First-principles data

According to r2SCAN ΔSCF on r2SCAN+rVV10 geometries, an I atom (bonded to 3 Pd of the surface; one of 2 alike) of reacted SiH2I2 (split into SiH (on Pd), H (on Pd) and 2 × I (on Pd)) on bare (111)-oriented palladium surface (coverage = 0.95/nm2) (remark: its lab check passed, but had no case like this; other products may be lower) has a BE(I 3d5/2) relative to the Fermi edge with single-line experimental calibration of 619.23 eV. According to PBEsol ΔSCF on r2SCAN+rVV10 geometries, an I atom (bonded to Si, and to Al of the surface) of intact adsorbed SiH2I2 on bare AlN(10-10) (coverage 1.08 per nm²) (remark: its lab check passed, but had no case like this; at best metastable, as a reacted form is lower) has an I 3d5/2 core-level binding energy (CLBE, from the surface's pre-adsorption vacuum level, aligned to one measured peak) of 624.93 eV. At the r2SCAN ΔSCF on r2SCAN+rVV10 geometries level, an I atom (bonded to B; one of 3 alike) of intact adsorbed BI3 on OH-terminated α-cristobalite SiO2(101) bearing 4.9 single Si–OH groups per square nanometer (coverage = 0.61/nm2) (remark: its lab check passed, but had no case like this) shows an I 3d5/2 core-level binding energy (CLBE, from the surface's pre-adsorption vacuum level, aligned to one measured peak) of 625.58 eV. At the r2SCAN ΔSCF on r2SCAN+rVV10 geometries level, an I atom (in I3Ti; bonded to Ti, and to 3 Rh of the surface; one of 2 alike) of reacted TiI4 (split into I3Ti (on Rh) and I (on Rh)) on bare (111)-oriented rhodium surface (coverage = 1.01/nm2) (remark: its lab check passed, but had no case like this; other products may be lower) shows a BE(I 3d5/2) relative to the Fermi edge with single-line experimental calibration of 619.82 eV. At the PBEsol ΔSCF on r2SCAN+rVV10 geometries level, an I atom (bonded to Hf, and to Ni of the surface; one of 2 alike) of intact adsorbed HfI4 on clean NiSi(010) surface (indexed in Pnma with b as the shortest axis) (coverage = 0.89/nm2) (remark: its lab check passed, but had no case like this; the thin slab distorts; the surface is metastable, as it has a lower form; partly dissociated, with a bond stretched by over 18%; at best metastable, as a reacted form is lower) shows a BE(I 3d5/2) relative to the Fermi edge with single-line experimental calibration of 619.39 eV.